First-principles data

rhombohedral TiNb5C3 (R3, rhombohedral) by hybrid DFT (HSE06) => N(E) within ~0.4 eV of EF 0.427 states/eV per atom
YPd2Si (P63/mmc), neutral Pd interstitial, 32-atom cell, from the pure elements by DFT (r2SCAN) => energy of formation -0.26 eV